Calculations on Cl2 adsorbed on Cl-terminated Si(100)-(2×1) with one Cl per dimer atom (coverage 0.85 per nm², intact) with RPBE-D3//r²SCAN+rVV10 (remark: not checked against measurements; at best metastable, as a reacted form is lower in r2SCAN+rVV10) yield an adsorption energy, defined as E(adsorbate/surface) − E(surface) − E(free adsorbate) of -0.14 eV.
With RPBE + transition-state theory with a kT/h prefactor, we obtain for a regular Si-O bond near the interface of SiO2 on Si0.75Ge0.25(001) strained to Si (0.6 Å into the Si0.75Ge0.25 from interface 1, total charge 0, reaction: Si-O + H2O → Si-OH + H-O) (remark: one path at one site in one model; not checked against measurements) a base-10 logarithm of the zero-point-corrected forward rate in s⁻¹ at 125 °C of -4.7 and a base-10 logarithm of the zero-point-corrected forward rate in s⁻¹ at 400 °C of 2.7.